{"compound": "TmMgIn", "space_group": "P-62m", "system": "(11-21) surface", "method": "RPBE", "adsorption energy of whole H2 in RPBE [eV]": -0.07}
{"compound": "ZrZnGa2 intermetallic", "space_group": "P4/mmm", "system": "(1 1 1) surface", "method": "RPBE", "adsorption energy of whole H2 in RPBE [eV]": -0.27}
{"compound": "Er2Cu11Ga6", "space_group": "R-3m", "system": "(10-11) surface", "method": "RPBE", "adsorption energy of whole H2 in RPBE [eV]": -0.08}
{"compound": "AlB2-type NbB2", "space_group": "P6/mmm", "system": "(10-11) surface", "method": "RPBE", "adsorption energy of whole H2 in RPBE [eV]": -0.14}
{"compound": "nickel palladium silicide NiPdSi", "space_group": "P-62m", "system": "(11-21) surface", "method": "RPBE", "adsorption energy of whole H2 in RPBE [eV]": -0.29}
{"compound": "HoCr4Al8", "space_group": "I4/mmm", "system": "(100) surface", "method": "RPBE", "adsorption energy of whole H2 in RPBE [eV]": -0.32}